* NiN* dissociation to Ni* and N* on the Al-terminated NiAl(100) surface: RPBE//rev-vdW-DF2 activation barrier from the adsorbed reactant 0.23 eV